| Formula | System | Functional | Remark | Most negative segregation energy among the sites, from the most stable site in bulk Ru (negative = attractive) [eV] |
|---|---|---|---|---|
| Al-decorated (21-31) twin boundary of hcp-Ru | segregant areal density 1.07 nm^-2 | r2SCAN | this method missed its lab check | -0.59 |